{"compound": "polar orthorhombic (Pca21) HfO2 with Mg on 3.12% of the cation sites and compensating vacancies on 1.56% of the O sites", "system": "clamped to the polar phase's (111) plane at -3% biaxial strain, in its own lowest orientation, one quasi-random Hf31MgO63 cell", "method": "r²SCAN+rVV10", "remark": "not checked against measurements", "energy above the polar Pca2_1 film [meV per formula unit]": 0.0}
{"compound": "Al-doped monoclinic ZrO2 (P21/c) with Al on 6.25% of cation sites and charge-compensating vacancies on 1.56% of O sites", "system": "in-plane lattice fixed to the polar phase's (001) plane at -3% biaxial strain, most stable orientation of this phase, one Zr30Al2O63 special quasirandom structure", "method": "r2SCAN meta-GGA", "remark": "not checked against measurements", "energy above the polar Pca2_1 film [meV per formula unit]": -37.0}